First-principles data

Q: What does r2SCAN give for orthorhombic Ag4Ca3Ge4 (space group Immm, #71)?
A: The mean Bader charge (Ca) is 1.40 e, the mean Bader charge (Ag) is -0.36 e and the mean Bader charge (Ge) is -0.69 e.